Computed values

## Na2W2O7 (space group Cmce, #64)
r2SCAN meta-GGA results
ε_inf: 3.09
wavenumber of the lowest optical phonon at the Γ point: 33 cm-1
highest phonon frequency at Γ with the non-analytical term correction: 985 cm-1

## NaBeF3 (space group P212121, #19)
r2SCAN meta-GGA results
ε_inf: 1.79

## SnS2 (space group R-3m, #166)
r2SCAN meta-GGA results
ε_inf: 6.70
observed: SnS2 (P-3m1): electronic permittivity 5.7 (along c, infrared reflectivity)

## NaAgBr2 (space group Pmmn, #59)
r2SCAN meta-GGA results
ε_inf: 3.18
wavenumber of the lowest optical phonon at the Γ point: 11 cm-1
highest phonon frequency at Γ with the non-analytical term correction: 196 cm-1
average frequency of the IR-active modes: 59 cm-1

## BeAlF5 (space group Cmc21, #36)
r2SCAN meta-GGA results
ε_inf: 1.77

## TiS2 (space group P-3m1, #164)
r2SCAN meta-GGA results
ε_inf: 14.87
wavenumber of the softest optical phonon: 111 cm-1
highest phonon frequency at Γ with the non-analytical term correction: 393 cm-1
refractive index for light polarised along the slowest principal axis: 4.38
largest principal value of Z*(Ti): 8.02 e
observed: electronic permittivity 13.7 (in the basal plane, infrared reflectivity)

## Rb2HfGe3O9 (space group P63/m)
r2SCAN meta-GGA results
ε_inf: 2.97
wavenumber of the lowest optical phonon at the Γ point: 58 cm-1
highest phonon frequency at Γ with the non-analytical term correction: 958 cm-1

## CsRhS2 (space group R-3m, #166)
r2SCAN meta-GGA results
ε_inf: 9.18
wavenumber of the lowest optical phonon at the Γ point: 67 cm-1
highest phonon frequency at Γ with the non-analytical term correction: 320 cm-1